Calculated properties

Formula; Case; Functional; Remark; Energy of the final state relative to the neutral passivated site alone and H2 in the gas [eV]
N3≡Ga• dangling bond near the SiO2/GaN polar-face interfaces; 0.7 Å into the GaN from interface 1, the Ga face, (0001), of GaN against SiO2, total charge 0, reaction: Ga-H + H′2 → Ga-H′ + HH′; HISS; "one path at one site in one model; an end point may not be fully relaxed; the path dips below its end; not checked against measurements"; 0.11